Formula, Theory, Remark, Adatom migration barrier for hopping in the second most favourable direction [eV]
"Bi/InAs(110) (single adatom, bare surface)", PBEsol, the same calculation in r2SCAN+rVV10 missed its lab check on barriers, 0.973